First-principles data

Within LAK on r²SCAN geometries, an O atom (bonded to 1 In, 1 Ga and 2 Zn; 2.92 Å from the defect) at an O vacancy (charge +2; the missing O was bonded to 1 In, 1 Ga and 2 Zn; nearest metals Zn at 2.1 Å, Zn at 2.2 Å, Ga at 2.2 Å, In at 2.3 Å and Ga at 2.9 Å) in amorphous phase of InGaZnO4 (3 K/ps quench) (remark: such values missed their lab check; a learned potential made the glass) is found to have an oxygen-17 quadrupolar coupling C_Q of 2.86 MHz.